Within ωB97X-D3(BJ), the transition state of the gas-phase ligand metathesis of TiBr4 with Ga(CH3)3 yielding Ti(CH3)Br3 and Ga(CH3)2Br (spin multiplicity 1, reaction step 1/2) is found to have a distance between the Ga and Br atoms that become bonded in the reaction of 2.51 Å and a MBO of the Ga–Br bond that forms in the reaction of 0.42.
the gas-phase protolysis Ga(C2H5)3 + HBr → Ga(C2H5)2Br + C2H6 was studied in ωB97X-D3(BJ), where its distance between the newly bonded Ga and Br atoms in the first product equals 2.31 Å, its first-product Mayer bond order for the newly created Ga–Br bond equals 1.02, its Hirshfeld partial charge on the Ga atom of the first product equals 0.49 e, its length of the newly formed H–C bond in the second product equals 1.10 Å and its Mayer bond order between the newly bonded H and C atoms in the second product equals 0.98.